{"formula": "GaGeP", "sg": "P3m1, trigonal", "case": "applied [0001]–[11-20] shear of +1.5%", "xc": "PBEsol", "remark": "without LO-TO splitting", "top zone-centre optical mode [cm-1]": 369}
{"formula": "Cu5SbTe2", "sg": "I4/mmm, tetragonal", "case": "using the Ni5SbTe2 cell parameters", "xc": "r2SCAN+rVV10", "remark": "without LO-TO splitting", "top zone-centre optical mode [cm-1]": 222}
{"formula": "ordered Ga0.4Al0.6As0.6Sb0.4", "sg": "Imm2, orthorhombic", "case": "under biaxial strain of +1.5% in the (001) plane", "xc": "r2SCAN", "calculated VBM–CBM gap [eV]": 1.1}
{"formula": "ordered Hf1.5Ti0.5CN", "sg": "Pmm2, orthorhombic", "xc": "r2SCAN", "room-temperature resistivity [uOhm cm]": 14}
{"formula": "Hf3TeSe2H3I3", "sg": "Cm, monoclinic", "xc": "SevenNet-l3i5+D3(BJ) (machine-learned potential)", "formation energy per atom [eV atom⁻¹]": -1.1}
{"formula": "HfTi2B6 (hafnium titanium boride)", "sg": "P6/mmm, hexagonal", "case": "using the HfZr2B6 cell parameters", "xc": "r2SCAN", "room-temperature resistivity [uOhm cm]": 10}
{"formula": "Sn3Si5", "sg": "R3m", "xc": "optB88-vdW", "near-Fermi-level density of states (DOS, window half-width ≈ 0.2 eV) [states/eV per atom]": 0.024}
{"formula": "Al3As2Sb", "sg": "Pmn21, orthorhombic", "xc": "HSE06", "calculated lowest direct bandgap [eV]": 1.280, "hole effective mass (harmonic mean over directions) [m0]": 0.305}
{"formula": "MgW2Si2 (magnesium tungsten silicide)", "sg": "P4/mbm, tetragonal", "xc": "HSE06", "formation energy per atom [eV atom⁻¹]": -0.1}
{"formula": "CsMgBiBr6 (cesium magnesium bismuth bromide)", "sg": "P312, trigonal", "xc": "SOGGA", "min. optical phonon freq. at Γ (imag. as negative) [cm-1]": 25.27, "mean clamped-ion dielectric constant": 3.369, "long-wavelength index of refraction (isotropic average)": 1.835, "n_e − n_o": -0.200}
{"formula": "Ru-Al compound RuAl5", "sg": "P-62m, hexagonal", "xc": "HISS", "remark": "without LO-TO splitting", "top zone-centre optical mode [cm-1]": 423}
{"formula": "LaMnSbO6", "sg": "P312, trigonal", "xc": "mTASK", "total magnetic moment per atom [μB/atom]": 0.3}
{"formula": "ordered Sn3.5Si2.5C", "sg": "R3m, rhombohedral", "xc": "SevenNet-l3i5 (machine-learned potential)", "remark": "doubtful: it relaxed to a cell whose proportions differ from the given one's by over 8%", "mean atomic volume [Å^3/atom]": 21}
{"formula": "Zn3S2Se", "sg": "P3m1", "case": "-1.5% biaxial strain in the (0001) plane", "xc": "Stillinger-Weber (force field)", "mean atomic volume [Å^3/atom]": 21}
{"formula": "CsK2Cu3As2 (cesium potassium copper arsenide)", "sg": "R-3m, rhombohedral", "case": "external pressure of 4 GPa", "xc": "PBEsol", "remark": "doubtful", "static ε_r": 13}
{"formula": "Sc-Pt-Pd-In compound ScPtPdIn", "sg": "F-43m, cubic", "case": "under biaxial strain of -3.6% in the (111) plane", "xc": "MACE-MPA-0 (machine-learned potential)", "mean atomic volume [Å^3/atom]": 17}